| crystal | space group | system | method | remark | result |
|---|---|---|---|---|---|
| single-layer WSe2 with an amorphous HfO2 overlayer | - | Se atom (bonded to 3 W at 2.51 to 2.52 Å; 3.1 Å from the defect's centre; 1.6 Å into the monolayer WSe2 from the interface) at an O dangling bond (backed by two Hf) with F in place of the O (charge 0; 1.4 Å into the amorphous HfO2 from the interface) in a stack | HSE06 ΔSCF on HSE06+D3(BJ) geometries | atoms' shifts narrowly missed their lab check; one small model of the interface | ΔBE Se 3d vs. the mean reference line in pristine monolayer WSe2 -0.06 eV |
| monoclinic ZrO2 | P21/c | Se on O's site, charge +2, on the O site with 3 Zr at 2.05 to 2.16 Å, atom: Se with 2 O at 1.92 to 2.28 Å and 6 Zr at 2.52 to 3.52 Å, part of the defect | r2SCAN ΔSCF | such values missed their lab check, which had only other elements | Se 3d core-level shift with respect to Se_O in the 0 charge state 2.50 eV; initial-state component of the Se 3d XPS chemical shift, referenced to selenium substituting for oxygen in the 0 charge state 2.50 eV; final-state relaxation contribution to the Se 3d BE shift (reference: Se on the O sublattice at charge 0) 0.00 eV |